First-principles data

Y4ZrSb5 (I4/mmm)
functional: r2SCAN+rVV10
volume: 28.4 Å^3/atom